Relaxed structures from a DFT study of an O vacancy near the interface of amorphous Y2O3 on amorphous SiO2

They can include metastable forms and reference structures, such as a clean host or a free molecule. Learned potentials proposed many of the starting structures, and made any amorphous part.

A periodic cell (O129Si35Y40, charge +1, net moment 1 μB), relaxed in r2SCAN:
204
Lattice="11 0 0 0 11 0 0 0 24.2653" pbc="T T T"
Si 1.211 5.891 0.162
Y 7.279 9.654 0.439
O 10.752 5.269 0.528
Y 9.045 6.711 0.478
Si 4.272 0.906 0.58
O 10.406 2.29 0.551
O 1.229 7.435 0.698
O 6.932 7.547 0.695
O 5.692 0.304 0.981
O 8.693 0.289 0.967
O 2.358 5.184 1.076
Y 5.09 6.702 1.193
O 5.511 4.598 1.253
O 9.114 8.62 1.449
O 3.315 1.568 1.746
O 7.945 3.14 1.72
O 3.772 8.391 1.734
O 0.818 0.046 1.879
Y 3.745 3.747 2.111
Y 10.089 3.977 2.277
O 8.66 5.895 2.456
Y 7.098 1.128 2.584
O 6.786 9.697 2.588
Y 2.031 7.032 2.823
Y 10.135 9.998 2.757
O 5.552 2.732 3.147
Y 7.578 7.804 3.171
Y 6.933 4.479 3.254
O 5.853 6.469 3.341
Y 1.872 1.065 3.44
O 0.464 2.818 3.551
O 3.293 5.195 3.695
O 0.621 8.526 3.72
Y 4.751 9.464 3.685
O 8.859 0.567 3.837
O 0.457 5.672 3.802
O 5.995 0.392 4.435
O 8.785 3.836 4.496
O 3.301 7.92 4.494
O 9 8.833 4.484
O 3.223 10.733 4.533
O 2.934 2.526 4.894
Y 10.269 7.104 4.932
Y 9.979 2.001 5.073
Y 1.671 4.336 5.06
Y 5.068 2.196 5.205
Y 4.544 6.256 5.237
O 6.285 8.485 5.215
O 0.583 0.315 5.25
Y 1.816 9.292 5.401
Y 7.618 10.42 5.351
O 5.995 4.324 5.485
O 8.196 1.802 6.452
O 8.795 6.336 6.465
O 0.462 2.965 6.552
Y 7.915 4.265 6.559
O 2.938 5.438 6.568
O 0.555 7.707 6.608
Y 2.102 1.355 6.716
O 4.278 1.413 7.181
O 4.263 8.108 7.386
Y 6.558 8.139 7.393
O 6.563 10.407 7.413
O 2.079 10.267 7.501
Y 2.322 7.019 7.974
Y 4.33 10.225 8.348
Y 7.587 1.129 8.396
Y 9.93 6.704 8.352
O 8.859 8.849 8.392
Y 10.989 9.986 8.355
O 9.059 4.466 8.608
Y 10.952 3.211 8.654
O 0.817 5.32 8.748
Y 4.316 2.876 8.798
O 6.565 3.106 8.783
O 9.858 1.133 8.93
O 2.113 2.125 8.922
O 0.521 8.126 9.204
O 5.895 8.746 9.503
O 4.756 1.112 9.934
Y 7.331 4.733 10.044
O 2.749 7.004 10.291
O 3.259 9.751 10.317
O 0.715 10.663 10.333
O 8.615 6.791 10.357
Y 7.823 9.019 10.377
O 7.735 0.214 10.504
O 3.574 4.135 10.579
Y 1.608 5.22 10.722
Y 2.583 0.808 10.827
O 0.153 3.369 10.96
O 5.528 5.974 10.999
Y 9.907 0.752 11.101
Y 4.571 8.057 11.117
Y 1.308 8.631 11.123
Y 6.166 1.387 11.643
Si 4.684 4.733 11.624
O 10.996 6.531 11.556
O 9.803 9.472 11.639
Si 9.414 6.403 11.727
O 5.815 3.579 11.758
O 8.29 2.325 12.016
O 8.796 4.895 11.958
O 0.916 1.423 12.412
O 6.405 9.103 12.391
Si 0.514 2.962 12.505
O 4.123 0.936 12.62
O 3.084 8.431 12.81
Si 8.742 3.558 12.938
O 3.8 5.328 12.93
O 8.901 7.38 12.939
O 1.66 4.049 12.95
Si 9.561 8.866 13.117
O 10.237 3.24 13.468
O 0.038 8.671 13.766
Si 6.892 9.721 13.809
O 8.534 9.88 13.85
O 6.232 0.269 13.898
Si 2.46 5.166 13.85
O 1.434 6.433 13.995
Si 4.56 0.48 14.091
O 7.791 3.964 14.156
Si 3.465 8.607 14.358
O 4.106 10.05 14.623
Si 0.879 7.739 14.822
O 4.473 7.448 14.914
O 6.596 8.869 15.148
O 4.092 1.545 15.204
O 6.827 6.252 15.164
O 2.15 8.575 15.302
O 2.726 4.717 15.362
Si 7.342 4.763 15.485
Si 5.917 7.488 15.664
O 0.096 4.244 15.94
O 6.103 3.939 16.092
O 10.981 7.471 16.123
Si 1.645 4.156 16.439
O 1.952 2.587 16.519
O 8.599 4.812 16.512
Si 3.329 1.766 16.622
O 9.374 2.307 16.831
Si 9.844 3.851 16.905
O 2.847 0.405 17.327
O 6.866 1.697 17.324
O 5.793 7.45 17.294
Si 5.906 3.023 17.398
O 4.352 2.644 17.507
Si 10.583 7.891 17.642
O 9.095 8.508 17.605
O 1.729 4.989 17.829
Si 8.393 1.579 17.904
O 4.171 9.327 17.948
O 8.94 0.086 18.124
O 6.794 9.704 18.069
O 10.368 4.051 18.434
Si 5.58 8.676 18.351
O 0.542 8.946 18.413
O 10.629 6.562 18.523
Si 8.34 9.64 18.476
Si 3.447 10.617 18.59
O 6.353 3.874 18.703
Si 0.434 5.201 18.817
O 4.505 0.615 19.291
O 8.386 2.336 19.341
O 2.404 10.123 19.715
Si 7.172 3.221 19.947
Si 1.09 9.211 19.925
O 5.591 8.461 19.962
O 8.474 9.269 20.058
O 0.903 5.22 20.345
Si 4.994 1.135 20.737
O 6.155 2.252 20.734
O 1.342 7.819 20.734
O 0.037 10.077 20.809
O 7.719 4.382 20.902
O 3.29 6.084 21.045
Si 1.702 6.307 21.242
O 8.391 6.91 21.314
Si 5.45 9.211 21.426
O 5.627 10.831 21.423
O 3.748 1.817 21.502
Si 8.293 8.513 21.456
O 5.879 6.144 21.654
Si 7.425 5.688 21.804
Si 4.382 5.834 22.214
O 4.167 8.815 22.212
O 6.897 8.879 22.224
Si 10.675 10.062 22.395
O 4.433 4.214 22.504
O 9.419 8.984 22.56
Si 3.65 2.811 22.783
O 1.314 6.053 22.785
O 10.19 0.505 22.994
O 8.036 1.972 23.317
O 7.776 5.32 23.335
O 0.981 9.798 23.257
O 2.22 2.777 23.436
O 4.018 6.622 23.555
O 4.736 2.225 23.923
Y 2.833 8.741 23.931
Si 9.257 1.379 24.135
Y 6.787 3.474 24.11
O 3.285 10.931 24.065
Y 1.202 0.971 24.236

A periodic cell (O129Si35Y40), relaxed in r2SCAN:
204
Lattice="11 0 0 0 11 0 0 0 24.2653" pbc="T T T"
Si 1.243 5.899 0.165
Y 9.077 6.67 0.399
Y 7.319 9.613 0.443
O 10.409 2.275 0.511
O 10.794 5.247 0.49
Si 4.279 0.849 0.587
O 6.966 7.516 0.633
O 1.254 7.435 0.72
O 5.674 0.217 1.037
O 8.734 0.246 0.969
O 2.416 5.189 1.028
O 5.514 4.544 1.203
Y 5.131 6.658 1.159
O 9.174 8.552 1.438
O 7.94 3.039 1.647
O 3.28 1.535 1.7
O 3.833 8.367 1.68
O 0.813 0.057 1.875
Y 3.739 3.704 2.072
Y 10.064 3.931 2.235
O 8.626 5.791 2.299
Y 7.153 1.062 2.603
O 6.886 9.624 2.587
Y 2.103 7.076 2.826
Y 10.182 9.955 2.762
O 5.539 2.63 3.068
Y 7.671 7.7 3.134
Y 6.918 4.393 3.174
O 5.9 6.431 3.291
Y 1.884 1.043 3.465
O 0.475 2.823 3.523
O 3.317 5.167 3.64
Y 4.84 9.428 3.623
O 0.506 5.758 3.771
O 0.79 8.64 3.766
O 8.91 0.493 3.897
O 8.797 3.768 4.327
O 6.095 0.339 4.447
O 9.063 8.748 4.45
O 3.425 7.91 4.462
O 3.364 10.767 4.464
O 2.938 2.541 4.865
Y 1.646 4.343 4.998
Y 10.482 7.22 5.009
Y 9.985 2.014 5.077
Y 5.069 2.123 5.155
Y 4.58 6.142 5.19
O 6.321 8.442 5.213
O 0.677 0.364 5.289
O 6.03 4.236 5.331
Y 7.652 10.271 5.376
Y 2.052 9.345 5.489
O 9.195 6.168 6.407
O 8.265 2.053 6.548
O 0.439 3.031 6.539
Y 7.969 4.36 6.465
O 2.854 5.509 6.478
O 0.673 7.961 6.68
Y 2.095 1.485 6.761
O 4.3 1.528 7.194
O 4.071 8.295 7.346
Y 6.244 8.143 7.419
O 6.599 10.441 7.411
O 2.13 10.442 7.565
Y 2.296 7.013 8.006
Y 0.035 9.959 8.338
Y 7.661 1.145 8.405
Y 9.887 6.709 8.412
O 8.931 8.882 8.393
Y 4.273 10.366 8.442
O 8.969 4.457 8.639
Y 10.889 3.244 8.652
Y 4.303 2.946 8.843
O 0.78 5.337 8.767
O 9.888 1.136 8.934
O 2.09 2.266 8.944
O 0.531 8.109 9.241
O 6.538 2.828 9.385
O 5.812 8.801 9.512
O 4.573 1.108 9.936
Y 7.278 4.779 10.051
O 2.75 6.996 10.312
Y 7.803 9.035 10.317
O 8.604 6.826 10.409
O 3.207 9.76 10.377
O 0.691 10.663 10.361
O 7.733 0.214 10.493
O 3.612 4.141 10.678
Y 1.619 5.2 10.73
Y 2.529 0.841 10.87
O 0.137 3.384 10.979
Y 9.884 0.737 11.111
O 5.521 6.011 11.1
Y 1.296 8.634 11.15
Y 4.551 8.074 11.158
Y 6.152 1.549 11.493
O 10.992 6.5 11.572
O 9.759 9.444 11.626
Si 4.684 4.777 11.75
Si 9.409 6.4 11.765
O 5.79 3.654 12.048
O 8.76 4.902 11.979
O 8.304 2.307 12.072
O 6.419 9.069 12.394
O 0.866 1.442 12.455
Si 0.481 2.987 12.528
O 4.129 0.977 12.588
O 3.051 8.432 12.839
Si 8.725 3.568 12.962
O 1.645 4.059 12.98
O 3.741 5.418 12.987
O 8.938 7.358 13.01
Si 9.549 8.868 13.117
O 10.227 3.302 13.501
O 0.045 8.73 13.754
Si 6.893 9.739 13.787
O 6.239 0.277 13.87
Si 2.405 5.202 13.881
O 8.537 9.891 13.855
Si 4.583 0.51 14.044
O 1.371 6.456 14.023
O 7.808 3.97 14.208
Si 3.451 8.642 14.374
O 4.085 10.094 14.597
Si 0.857 7.786 14.82
O 4.462 7.491 14.938
O 6.593 8.901 15.145
O 4.117 1.57 15.175
O 6.823 6.277 15.156
O 2.136 8.598 15.326
O 2.684 4.764 15.398
Si 7.328 4.79 15.499
Si 5.92 7.519 15.651
O 0.07 4.268 15.986
O 6.075 3.981 16.105
O 10.938 7.521 16.11
O 1.94 2.577 16.469
Si 1.623 4.149 16.457
Si 3.329 1.772 16.575
O 8.564 4.838 16.561
O 9.358 2.324 16.828
Si 9.809 3.872 16.933
O 2.861 0.407 17.287
O 6.847 1.703 17.286
O 5.806 7.46 17.285
Si 5.884 3.029 17.381
O 4.329 2.653 17.487
Si 10.566 7.896 17.639
O 9.065 8.482 17.638
Si 8.371 1.567 17.87
O 1.723 4.923 17.882
O 4.162 9.323 17.951
O 8.93 0.075 18.078
O 6.777 9.725 18.076
Si 5.576 8.676 18.341
O 0.522 8.96 18.403
O 10.324 4.056 18.471
O 10.655 6.56 18.505
Si 8.324 9.642 18.478
Si 3.446 10.632 18.562
O 6.331 3.849 18.705
Si 0.418 5.186 18.84
O 4.508 0.626 19.266
O 8.36 2.289 19.324
O 2.387 10.158 19.682
Si 7.168 3.196 19.932
O 5.601 8.431 19.945
Si 1.1 9.212 19.904
O 8.46 9.293 20.066
O 0.869 5.227 20.376
Si 4.996 1.12 20.721
O 6.153 2.247 20.748
O 1.401 7.813 20.681
O 0.041 10.041 20.813
O 7.761 4.363 20.852
O 3.297 6.013 21.024
Si 1.722 6.308 21.232
O 8.392 6.901 21.292
Si 8.281 8.505 21.448
Si 5.442 9.191 21.401
O 5.634 10.809 21.385
O 3.745 1.787 21.491
O 5.89 6.087 21.588
Si 7.439 5.656 21.762
O 4.135 8.804 22.147
Si 4.407 5.783 22.184
O 6.88 8.853 22.213
Si 10.684 10.029 22.399
O 4.466 4.167 22.507
O 9.409 8.964 22.558
Si 3.674 2.767 22.786
O 1.348 6.126 22.786
O 10.212 0.474 22.987
O 8.031 1.882 23.287
O 7.784 5.269 23.286
O 0.986 9.752 23.258
O 2.249 2.757 23.443
O 4.074 6.607 23.506
O 4.767 2.147 23.903
Y 2.856 8.702 23.904
O 3.301 10.884 24.044
Si 9.265 1.34 24.124
Y 6.797 3.412 24.071
Y 1.224 0.946 24.248

A periodic cell (O129Si35Y40, charge +2), relaxed in HSE06:
204
Lattice="11 0 0 0 11 0 0 0 24.2653" pbc="T T T"
Si 1.195 5.905 0.152
Y 8.997 6.75 0.517
Y 7.245 9.702 0.47
Si 4.248 0.954 0.62
O 10.396 2.307 0.571
O 10.718 5.337 0.552
O 1.264 7.445 0.682
O 6.899 7.599 0.764
O 8.659 0.328 0.995
O 5.672 0.355 1.009
O 2.302 5.165 1.09
Y 5.064 6.729 1.207
O 5.518 4.641 1.278
O 9.076 8.666 1.453
O 3.312 1.616 1.802
O 7.956 3.211 1.788
O 3.761 8.408 1.758
O 0.775 0.063 1.914
Y 3.752 3.792 2.113
Y 10.098 4.016 2.266
O 8.657 5.963 2.53
Y 7.064 1.189 2.595
O 6.769 9.774 2.627
Y 1.981 7.023 2.819
Y 10.079 10.033 2.764
O 5.563 2.821 3.194
Y 7.508 7.861 3.17
Y 6.945 4.541 3.31
Y 1.828 1.103 3.441
O 5.828 6.485 3.371
O 0.411 2.84 3.573
O 3.259 5.22 3.696
O 0.504 8.471 3.715
Y 4.682 9.51 3.681
O 0.423 5.674 3.827
O 8.819 0.624 3.854
O 5.92 0.463 4.429
O 3.224 7.95 4.493
O 8.938 8.838 4.514
O 3.122 10.725 4.521
O 8.778 3.958 4.65
O 2.906 2.527 4.918
Y 10.178 7.08 4.893
Y 9.959 2.037 5.099
Y 1.659 4.343 5.066
Y 5.033 2.266 5.216
Y 4.493 6.33 5.244
O 6.231 8.556 5.185
O 0.53 0.322 5.269
Y 7.547 10.464 5.29
Y 1.705 9.292 5.35
O 5.948 4.384 5.612
O 8.176 1.853 6.486
O 2.908 5.453 6.547
O 0.481 2.947 6.554
Y 7.859 4.218 6.636
O 0.439 7.631 6.578
Y 2.117 1.304 6.698
O 8.373 6.479 6.756
O 4.297 1.369 7.158
Y 6.742 8.137 7.319
O 4.375 7.956 7.366
O 2.11 10.171 7.444
O 6.651 10.383 7.397
Y 2.311 7.007 7.94
Y 0.006 9.961 8.339
Y 4.381 10.104 8.271
Y 7.608 1.112 8.402
Y 9.93 6.715 8.403
O 8.936 8.862 8.466
Y 10.982 3.204 8.632
O 9.064 4.444 8.657
O 0.812 5.31 8.742
Y 4.34 2.806 8.785
O 6.582 3.17 8.765
O 9.882 1.116 8.906
O 2.151 2.062 8.892
O 0.573 8.11 9.164
O 5.992 8.64 9.452
O 4.832 1.065 9.902
O 2.789 6.963 10.236
O 3.335 9.685 10.234
Y 7.474 4.5 10.279
O 0.764 10.632 10.289
O 8.607 6.739 10.386
Y 7.858 9.025 10.407
O 7.786 0.229 10.523
O 3.555 4.1 10.508
Y 1.618 5.212 10.701
Y 2.65 0.743 10.769
O 0.171 3.337 10.926
O 5.581 5.859 10.919
Y 9.989 0.749 11.047
Y 4.626 7.98 11.047
Y 1.38 8.604 11.072
O 0.048 6.607 11.497
Y 6.166 1.338 11.64
Si 4.656 4.681 11.564
O 9.852 9.524 11.636
Si 9.479 6.464 11.74
O 8.215 2.587 11.755
O 5.734 3.502 11.779
O 8.973 4.957 12.092
O 1.047 1.396 12.319
O 6.448 9.092 12.36
Si 0.557 2.899 12.453
O 4.145 0.872 12.582
O 3.157 8.376 12.745
O 3.741 5.314 12.832
Si 8.792 3.552 12.922
O 1.583 4.071 12.935
O 8.959 7.451 12.924
Si 9.617 8.931 13.118
O 10.216 2.952 13.379
Si 2.435 5.171 13.812
O 0.085 8.724 13.767
Si 6.921 9.703 13.787
O 8.558 9.921 13.83
O 6.259 0.253 13.861
O 1.428 6.446 13.97
Si 4.581 0.434 14.059
O 7.844 3.903 14.15
Si 3.531 8.55 14.298
O 4.183 9.984 14.559
Si 0.915 7.766 14.808
O 4.534 7.397 14.863
O 6.648 8.826 15.108
O 4.095 1.477 15.172
O 6.873 6.212 15.169
O 2.223 8.554 15.248
O 2.727 4.7 15.305
Si 7.385 4.721 15.48
Si 5.959 7.458 15.649
O 0.118 4.187 15.905
O 6.149 3.892 16.072
O 0.026 7.527 16.113
Si 1.67 4.124 16.401
O 1.994 2.562 16.476
O 8.643 4.77 16.495
Si 3.354 1.725 16.598
O 9.408 2.273 16.854
Si 9.883 3.812 16.9
O 2.861 0.382 17.324
O 6.903 1.679 17.343
O 5.801 7.456 17.274
Si 5.937 2.997 17.39
O 4.388 2.605 17.461
Si 10.614 7.902 17.638
O 9.124 8.508 17.608
O 1.762 4.965 17.782
Si 8.421 1.571 17.936
O 4.195 9.329 17.977
O 6.822 9.678 18.08
O 8.957 0.081 18.174
O 10.418 4.038 18.415
Si 5.599 8.665 18.36
O 0.549 8.951 18.439
O 10.678 6.549 18.473
Si 8.365 9.626 18.491
Si 3.453 10.614 18.603
O 6.358 3.865 18.689
Si 0.48 5.194 18.781
O 4.482 0.637 19.303
O 8.403 2.362 19.353
O 2.414 10.113 19.727
Si 7.172 3.231 19.945
Si 1.092 9.222 19.945
O 5.607 8.451 19.976
O 8.502 9.244 20.066
O 0.944 5.229 20.309
Si 5.004 1.138 20.739
O 6.159 2.257 20.723
O 1.319 7.833 20.768
O 0.054 10.108 20.83
O 7.688 4.393 20.918
O 3.284 6.133 21.068
Si 1.692 6.316 21.244
O 8.384 6.907 21.339
Si 5.482 9.216 21.433
O 5.655 10.831 21.395
O 3.776 1.805 21.541
Si 8.316 8.51 21.469
O 5.864 6.149 21.703
Si 7.411 5.696 21.824
Si 4.359 5.849 22.239
O 6.929 8.9 22.239
O 4.226 8.844 22.273
Si 10.68 10.075 22.408
O 4.38 4.231 22.515
O 9.451 8.973 22.562
Si 3.633 2.815 22.798
O 1.285 6.018 22.777
O 10.165 0.503 23.029
O 0.986 9.834 23.276
O 8.026 2.018 23.366
O 2.2 2.744 23.434
O 7.762 5.345 23.363
O 3.991 6.629 23.585
Y 2.842 8.775 23.938
O 4.711 2.278 23.974
O 3.262 10.963 24.134
Y 1.177 0.976 24.249
Si 9.246 1.399 24.157
Y 6.789 3.516 24.152

A periodic cell (O129Si35Y40, charge +1, net moment 1 μB), relaxed in HSE06:
204
Lattice="11 0 0 0 11 0 0 0 24.2653" pbc="T T T"
Si 1.216 5.907 0.166
Y 9.028 6.698 0.421
O 10.376 2.291 0.528
O 10.754 5.299 0.531
Y 7.27 9.649 0.482
Si 4.245 0.896 0.619
O 1.266 7.445 0.705
O 6.925 7.558 0.7
O 8.674 0.282 0.976
O 5.633 0.254 1.08
O 2.356 5.181 1.062
O 5.5 4.58 1.226
Y 5.093 6.683 1.164
O 9.124 8.59 1.434
O 3.275 1.603 1.739
O 7.914 3.092 1.69
O 3.808 8.382 1.705
O 0.772 0.097 1.897
Y 3.731 3.76 2.095
Y 10.037 3.952 2.235
O 8.608 5.83 2.34
Y 7.103 1.126 2.608
O 6.856 9.682 2.644
Y 10.133 9.985 2.748
Y 2.038 7.075 2.832
O 5.529 2.724 3.131
Y 7.617 7.736 3.124
Y 6.909 4.451 3.203
O 5.865 6.452 3.301
Y 1.853 1.101 3.448
O 0.445 2.867 3.543
Y 4.762 9.464 3.61
O 3.292 5.21 3.669
O 0.684 8.619 3.74
O 8.865 0.542 3.885
O 0.49 5.778 3.86
O 6.012 0.411 4.442
O 8.779 3.815 4.389
O 9.011 8.776 4.44
O 3.267 10.76 4.421
O 3.344 7.951 4.467
O 2.917 2.552 4.9
Y 1.656 4.367 5.04
Y 10.387 7.219 5.02
Y 9.983 2.021 5.071
Y 5.045 2.201 5.184
Y 4.545 6.25 5.181
O 6.272 8.442 5.215
O 0.636 0.382 5.272
Y 7.582 10.303 5.275
Y 1.915 9.377 5.409
O 6.027 4.327 5.452
O 0.44 3.023 6.548
Y 7.998 4.326 6.455
O 2.905 5.516 6.512
O 9.014 6.279 6.473
O 8.29 2.057 6.564
O 0.63 7.934 6.654
Y 2.081 1.448 6.751
O 4.278 1.489 7.18
O 4.202 8.195 7.407
Y 6.419 8.205 7.419
O 6.631 10.424 7.361
O 2.114 10.374 7.52
Y 2.305 7.038 7.975
Y 0.027 9.931 8.347
Y 7.678 1.114 8.391
Y 9.894 6.694 8.442
O 8.889 8.828 8.436
Y 4.264 10.288 8.404
Y 10.888 3.228 8.645
O 8.963 4.452 8.647
O 0.775 5.322 8.736
O 9.895 1.109 8.93
O 2.09 2.196 8.936
Y 4.292 2.855 8.851
O 0.533 8.092 9.224
O 6.533 2.826 9.297
O 5.869 8.79 9.509
O 4.592 1.049 9.925
Y 7.33 4.671 10.16
O 2.755 6.976 10.273
O 3.217 9.714 10.332
O 0.7 10.623 10.349
O 8.586 6.785 10.412
Y 7.813 9.021 10.386
O 7.745 0.206 10.487
O 3.593 4.125 10.619
Y 1.614 5.195 10.692
Y 2.543 0.785 10.854
O 0.131 3.393 10.95
O 5.521 5.966 11.008
Y 9.906 0.72 11.096
Y 4.563 8.042 11.109
Y 1.317 8.599 11.129
Y 6.155 1.495 11.493
O 10.998 6.507 11.532
O 9.769 9.458 11.642
Si 4.67 4.752 11.681
Si 9.423 6.4 11.76
O 5.795 3.632 11.939
O 8.287 2.351 11.998
O 8.802 4.898 12.003
O 0.895 1.439 12.385
O 6.435 9.044 12.388
Si 0.493 2.976 12.487
O 4.148 0.959 12.572
O 3.089 8.387 12.795
O 1.631 4.07 12.935
O 3.749 5.375 12.936
Si 8.742 3.546 12.962
O 8.955 7.362 12.992
Si 9.568 8.868 13.128
O 10.235 3.218 13.475
O 0.063 8.716 13.748
O 6.253 0.256 13.841
Si 2.415 5.185 13.85
Si 6.898 9.71 13.789
O 8.54 9.871 13.862
Si 4.595 0.481 14.027
O 1.396 6.45 14.004
O 7.815 3.954 14.191
Si 3.483 8.599 14.334
O 4.123 10.047 14.536
Si 0.884 7.777 14.812
O 4.484 7.452 14.914
O 6.596 8.873 15.139
O 4.117 1.515 15.167
O 6.84 6.254 15.181
O 2.171 8.589 15.282
O 2.688 4.725 15.354
Si 7.349 4.764 15.502
Si 5.926 7.495 15.662
O 0.089 4.222 15.966
O 6.104 3.944 16.095
O 10.978 7.538 16.108
Si 1.642 4.118 16.435
O 1.967 2.553 16.456
O 8.595 4.801 16.541
Si 3.345 1.737 16.573
O 9.378 2.296 16.846
Si 9.837 3.84 16.928
O 2.865 0.385 17.296
O 6.87 1.691 17.309
O 5.791 7.455 17.291
Si 5.903 3.01 17.382
O 4.354 2.621 17.466
Si 10.593 7.897 17.639
O 9.096 8.488 17.634
O 1.744 4.908 17.848
Si 8.388 1.564 17.901
O 4.175 9.321 17.978
O 8.935 0.073 18.123
O 6.797 9.69 18.088
Si 5.583 8.665 18.362
O 0.535 8.95 18.428
O 10.357 4.045 18.456
O 10.683 6.547 18.475
Si 8.343 9.628 18.488
Si 3.445 10.623 18.581
O 6.334 3.849 18.697
Si 0.447 5.177 18.814
O 4.489 0.634 19.28
O 8.37 2.315 19.338
O 2.395 10.14 19.703
Si 7.162 3.207 19.934
Si 1.098 9.214 19.928
O 5.601 8.436 19.972
O 8.482 9.267 20.069
O 0.889 5.227 20.349
Si 4.997 1.126 20.724
O 6.147 2.253 20.736
O 1.371 7.822 20.73
O 0.052 10.07 20.827
O 7.721 4.375 20.874
O 3.278 6.045 21.047
Si 1.698 6.306 21.242
O 8.373 6.902 21.316
Si 5.467 9.206 21.423
O 5.647 10.819 21.379
O 3.755 1.785 21.511
Si 8.297 8.505 21.459
O 5.864 6.102 21.634
Si 7.413 5.668 21.781
Si 4.375 5.795 22.208
O 4.193 8.835 22.23
O 6.909 8.883 22.231
Si 10.679 10.045 22.406
O 4.427 4.181 22.523
O 9.438 8.951 22.555
Si 3.656 2.77 22.793
O 1.304 6.074 22.787
O 10.174 0.478 23.01
O 8.011 1.939 23.312
O 7.756 5.297 23.312
O 0.98 9.796 23.275
O 2.228 2.737 23.438
O 4.025 6.607 23.534
O 4.747 2.176 23.929
Y 2.845 8.741 23.918
Si 9.235 1.362 24.131
Y 6.776 3.451 24.093
O 3.26 10.918 24.11
Y 1.185 0.966 24.249
